{"formula": "C2Li2", "sg": "Immm", "xc": "r2SCAN+rVV10", "density [g/cm^3]": 1.36, "E_compound − E_competing phases [meV atom⁻¹]": 20, "atomization energy per atom [eV per atom]": 4.73, "lab value": "density = 1.3 g/cm³ (orthorhombic)"}
{"formula": "CaMgN2", "sg": "R-3m", "xc": "DFT (r2SCAN)", "density [g/cm^3]": 2.81, "E_compound − E_competing phases [meV atom⁻¹]": 52, "atomization energy per atom [eV per atom]": 4.15}
{"formula": "BiS4Tl", "sg": "P4/nbm", "xc": "vdW-DF3-opt2", "density [g/cm^3]": 6.20, "E_compound − E_competing phases [meV atom⁻¹]": 30}
{"formula": "CaAlSiH", "sg": "P3m1", "xc": "DFT (r2SCAN)", "density [g/cm^3]": 2.29, "E_compound − E_competing phases [meV atom⁻¹]": 5, "atomization energy per atom [eV per atom]": 3.64}
{"formula": "Sb2SnTe4", "sg": "P63mc", "xc": "r2SCAN+rVV10", "density [g/cm^3]": 6.33, "E_compound − E_competing phases [meV atom⁻¹]": 2, "atomization energy per atom [eV per atom]": 2.90, "lab value": "Sb2SnTe4 (trigonal, R-3m): density = 6.493 g/cm³ (calculated from lattice parameters)"}
{"formula": "Tb2MgNi6Al7Si2", "sg": "Cmmm", "xc": "DFT-PBEsol", "density [g/cm^3]": 5.88, "N(EF) [per eV per atom]": 0.37}
{"formula": "La2BiOF", "sg": "I-4m2", "xc": "DFT (r2SCAN)", "density [g/cm^3]": 7.67, "E_compound − E_competing phases [meV atom⁻¹]": 67, "atomization energy per atom [eV per atom]": 5.73}
{"formula": "B4HfIr3", "sg": "P63/m", "xc": "DFT (r2SCAN)", "density [g/cm^3]": 15.20, "E_compound − E_competing phases [meV atom⁻¹]": 20, "atomization energy per atom [eV per atom]": 7.12, "N(EF) [per eV per atom]": 0.29}
{"formula": "AsCsSe4Sr", "sg": "P212121", "xc": "r2SCAN+rVV10", "density [g/cm^3]": 4.43, "E_compound − E_competing phases [meV atom⁻¹]": -5, "atomization energy per atom [eV per atom]": 3.50}
{"formula": "F24H4NRhZn4Zr3", "sg": "P1", "xc": "r2SCAN+rVV10", "density [g/cm^3]": 3.87, "E_compound − E_competing phases [meV atom⁻¹]": 68, "atomization energy per atom [eV per atom]": 4.59}
{"formula": "C2TiV", "sg": "R-3m", "xc": "DFT-PBEsol", "density [g/cm^3]": 5.51, "E_compound − E_competing phases [meV atom⁻¹]": 20, "N(EF) [per eV per atom]": 0.39}
{"formula": "cubic K2O3Sn2", "xc": "r2SCAN+rVV10", "density [g/cm^3]": 4.26, "E_compound − E_competing phases [meV atom⁻¹]": -50, "atomization energy per atom [eV per atom]": 4.11, "lab value": "K2O3Sn2 (rhombohedral, R-3m): density = 3.98 g/cm³"}
{"formula": "GeHg2Se4", "sg": "Pc", "xc": "r2SCAN+rVV10", "density [g/cm^3]": 7.06, "E_compound − E_competing phases [meV atom⁻¹]": -14, "atomization energy per atom [eV per atom]": 2.61, "lab value": "GeHg2Se4 (tetragonal, low-temperature modification, I-4): density = 7.2 g/cm³ (calculated from X-ray cell)"}
{"formula": "B4ErW", "sg": "Cmmm", "xc": "DFT (r2SCAN)", "density [g/cm^3]": 10.46, "E_compound − E_competing phases [meV atom⁻¹]": 8, "N(EF) [per eV per atom]": 0.05}
{"formula": "CrMgS4Sc", "sg": "Imma", "xc": "DFT (r2SCAN)", "density [g/cm^3]": 2.93, "E_compound − E_competing phases [meV atom⁻¹]": 27, "atomization energy per atom [eV per atom]": 4.63}
{"formula": "B4Si2Ti4Zn", "sg": "Cmmm", "xc": "DFT (r2SCAN)", "density [g/cm^3]": 4.74, "E_compound − E_competing phases [meV atom⁻¹]": 227, "atomization energy per atom [eV per atom]": 5.61, "N(EF) [per eV per atom]": 0.41}